Simulation summary

With r2SCAN, we obtain for an additional rhenium atom in the amorphous Hf<sub>41</sub>Si<sub>11</sub>N<sub>48</sub> matrix (relaxed from the largest voids, mean over sites) (remark: a learned potential made the glass) a Bader charge of Re (at rest) of -0.59 e, a Bader volume of Re (at rest) of 22.1 Å³, a magnetic moment of Re (at rest) of 0 μB and a distance from Re to its nearest atom (at rest) of 2.13 Å. Calculations on an additional rhenium atom in the amorphous Ta<sub>50</sub>N<sub>32</sub>O<sub>18</sub> matrix (relaxed from the largest voids, mean over sites) with r2SCAN (remark: a learned potential made the glass) yield a Bader charge of Re (at rest) of -0.27 e, a Bader volume of Re (at rest) of 19.4 Å³, a magnetic moment of Re (at rest) of 0 μB and a distance from Re to its nearest atom (at rest) of 2.09 Å. With r2SCAN, we obtain for the Re<sub>Ru</sub> defect in Ru-Al compound Ru<sub>2</sub>Al<sub>3</sub> [No. 139] a Bader charge of Re of -2.69 e, a magnetic moment of Re of 0 μB, a relaxation volume of 3.2 Å³, a shortest Re-Ru distance of 2.54 Å and a shortest Re-Al distance of 2.64 Å. Calculations on the Re<sub>i</sub> defect in tantalum carbide [No. 225] with r2SCAN yield a Bader charge of Re of 0.37 e, a magnetic moment of Re of 0 μB, a relaxation volume of 27.0 Å³, a shortest Re-C distance of 1.97 Å and a shortest Re-Ta distance of 2.25 Å. With r2SCAN, we obtain for a single additional Re atom in rhodium silicide [No. 62] (having taken the site of one Rh, which it pushed off) a Bader charge of Re of -0.42 e, a magnetic moment of Re of 0 μB, a relaxation volume of 21.4 Å³, a shortest Re-Si distance of 2.42 Å and a shortest Re-Rh distance of 2.63 Å. Calculations on an Re atom occupying an Ti site in amorphous Ru<sub>50</sub>Ti<sub>50</sub> (mean over sites) with r2SCAN (remark: a learned potential made the glass) yield a Bader charge of Re of -0.28 e, a Bader volume of Re of 17.4 Å³, a magnetic moment of Re of 0 μB and a distance from Re to its nearest atom of 2.51 Å. With r2SCAN, we obtain for Re migration by the interstitial mechanism in TiTaN2 [I41/amd] (an ordered alloy) a Bader charge of Re (at the transition state) of 0.16 e, a magnetic moment of Re (at the transition state) of 0 μB, a relaxation volume (at the transition state) of 24.6 Å³, a shortest Re-N distance (at the transition state) of 1.95 Å, a shortest Re-Ti distance (at the transition state) of 2.11 Å and a shortest Re-Ta distance (at the transition state) of 2.46 Å. With r2SCAN, we obtain for an extra Re atom in amorphous Ta75Si25 (relaxed from the largest voids, mean over sites) (remark: a learned potential made the glass) a Bader charge of Re (at rest) of -1.37 e, a Bader volume of Re (at rest) of 19.8 Å³, a magnetic moment of Re (at rest) of 0 μB and a distance from Re to its nearest atom (at rest) of 2.40 Å.